Calculated properties

We ran rev-vdW-DF2 on substitutional Zn on the Sn site in freestanding SnO monolayer (remark: such values missed their lab check) and found that its transition level above valence band (0/-1) is 2.75 eV, its transition level below conduction band (0/-1) is 0.30 eV and its transition level relative to the vacuum level (0/-1) is -2.83 eV.
We ran DD-RSH-CAM on Cl on O's site in anatase TiO2 [I41/amd] (remark: this method missed its lab check) and found that its transition level above valence band (+1/0) is 4.36 eV and its transition level below conduction band (+1/0) is 0.30 eV.
When the Si-N pair (Si_Al–Nᵢ) in wurtzite AlN [P6₃mc] (most stable configuration of each charge state) is calculated with DD-r2SCAN (remark: the pair may not be bound; not checked against measurements), the transition level above valence band (+2/+1) is 1.81 eV, the pressure coefficient of the transition level's height above the valence band (+2/+1) is -12 meV/GPa and the pressure coefficient of the transition level's depth below the conduction band (+2/+1) is 56 meV/GPa.
We ran HSE on interstitial Co in monoclinic ZrO2 [P21/c] (remark: a lower state may be missing; less sure for a partly filled d or f shell; the host's gap may be too narrow; this method missed its lab check) and found that its transition level above valence band (0/-1) is 4.96 eV and its transition level below conduction band (0/-1) is 0.30 eV.
We ran r2SCAN+rVV10 + SOC on an extra Au atom on the surface of free-standing puckered monolayer SnS (remark: such values missed their lab check) and found that its transition level above valence band (+1/0) is 0.73 eV, its transition level below conduction band (+1/0) is 1.05 eV, its transition level relative to the vacuum level (+1/0) is -4.23 eV, its transition level above valence band (0/-1) is 1.17 eV, its transition level below conduction band (0/-1) is 0.62 eV and its transition level relative to the vacuum level (0/-1) is -3.79 eV.
We ran r2SCAN+rVV10 with HSE06 band edges + a hydrogenic model with r2SCAN's band mass on B at the Sb position (BSb) in cubic AlSb (remark: spin-orbit coupling matters here, and is left out) and found that its transition level above valence band (0/-1) is 0.06 eV, its transition level below conduction band (0/-1) is 1.70 eV, its transition level above valence band (-1/-2) is 0.22 eV and its transition level below conduction band (-1/-2) is 1.54 eV.
We ran r²SCAN on a Sc substitutional (ScSi) in diamond cubic Si (most stable configuration of each charge state) and found that its transition level above valence band (+1/0) is 0.06 eV, its pressure coefficient of the transition level's height above the valence band (+1/0) is 49 meV/GPa and its pressure coefficient of the transition level's depth below the conduction band (+1/0) is -66 meV/GPa.
We ran r2SCAN with HSE06 band edges on a Ru interstitial defect (Ruᵢ) in tetragonal perovskite TiPbO₃ (remark: a lower state may be missing; less sure for a partly filled d or f shell; the host's gap is unsure) and found that its transition level above valence band (+2/+1) is 1.26 eV, its transition level below conduction band (+2/+1) is 1.80 eV, its transition level above valence band (+1/0) is 1.57 eV and its transition level below conduction band (+1/0) is 1.48 eV.
When a Pd interstitial defect (Pdᵢ) in α-Al₂O₃ [R3̄c] is calculated with G₀W₀@r2SCAN + r2SCAN relaxation energies (remark: a lower state may be missing; less sure for a partly filled d or f shell; the host's gap may be too narrow; not converged with the cell's size; not checked against measurements), the transition level above valence band (+1/0) is 4.92 eV and the transition level above valence band (0/-2) is 7.79 eV.
When phosphorus atom replacing molybdenum in a free-standing 2H-MoTe₂ monolayer is calculated with r2SCAN+rVV10 (remark: such values missed their lab check), the transition level above valence band (-1/-2) is 1.73 eV, the transition level below conduction band (-1/-2) is -0.55 eV and the transition level relative to the vacuum level (-1/-2) is -3.35 eV.
We ran r2SCAN+rVV10 on O on an outer site of N in free-standing monolayer MoSi2N4 (remark: a shallow level, mostly set by the cell's size; depends on the cell's size; such values missed their lab check) and found that its transition level above valence band (+1/0) is 1.56 eV, its transition level below conduction band (+1/0) is 0.35 eV and its transition level relative to the vacuum level (+1/0) is -3.92 eV.
When Pt at the B position (PtB) in hexagonal BN is calculated with DD-RSH-CAM (remark: spin-orbit coupling matters here, and is left out; less sure for a partly filled d or f shell), the transition level above valence band (+1/0) is 2.34 eV, the transition level below conduction band (+1/0) is 4.39 eV, the transition level above valence band (0/-1) is 3.72 eV, the transition level below conduction band (0/-1) is 3.01 eV, the transition level above valence band (-1/-2) is 5.15 eV and the transition level below conduction band (-1/-2) is 1.58 eV.